DFT results

- Ti₃Pd₅ (space group P4/mmm): AM05 theoretical bandgap energy 0.00 eV
- NbMoSe₄ (space group R3m), at 1.5 gigapascals: r2SCAN+rVV10 lattice parameter a 3.374 Å, unit-cell edge length c 37.63 Å, density 6.776 g/cc, avg. NN distance rNN 2.558 Å, average of the 3 shortest interatomic distances from the Se site 2.559 Å
- KMgBiI6 (space group P312), +1.5% biaxial strain in the (0001) plane, other dimensions held: PBEsol+D3(BJ) theoretical minimum direct energy gap 2.854 eV
- Mo2SnSi (space group R3m): r²SCAN average volume per atom 16.7 A^3/atom
- Co₄Al₃Ge (space group P4/mmm), at 10 gigapascals: r²SCAN magnetization M 0.20 μB/atom
- TaAs (space group I41md), -2% uniaxial strain along [100]: HISS theoretical bandgap energy 0.00 eV
- Br (space group I4/mmm): rVV10 density of states within about 0.2 eV of the Fermi energy 0.463 states/eV per atom, avg. Fermi velocity vF 11.98 10⁵ m/s
- 27H-silicon carbide (space group P3m1), uniaxial strain ε = +0.5% along [112̄0]: PBEsol ΔE vs. the undeformed cell 0.371 meV per atom, σ (uniaxial, tension positive) 2.292 GPa